band alignment (HSE06, as a correction to r2SCAN) predicts that the (001) surface of LuTaO4 (space group I41/a) (against: SiC) has a conduction-band discontinuity ΔEC relative to cubic SiC at the HSE06 level of 1.65 eV, an Ev(cubic SiC) − Ev at the HSE06 level of 2.17 eV and a HSE06 barrier height min(Φe, Φh) from SiC (cubic) of 1.65 eV.